DFT results

Q: What does r²SCAN give for Ca₈Pd₂In in C2/m?
A: The N_3d(EF) of Ca in states/(eV·Ca atom) is 0.45, the N_4d(EF) of Pd in states/(eV·Pd atom) is 0.056, the N_5s(EF) of In in states/(eV·In atom) is 0.017 and the N_5p(EF) of In in states/(eV·In atom) is 0.95.